CePuMg2Hg4 (R-3m) by r²SCAN → Ce 5d electron count per atom (filled states) 3.0, Ce 5d-band center vs. EF (occupied states) -2.19 eV, Ce 4f electron count per atom (filled states) 1.2, Ce 4f-band center vs. EF (occupied states) -0.46 eV, Pu 6d electron count per atom (filled states) 3.5, Pu 6d-band center vs. EF (occupied states) -2.56 eV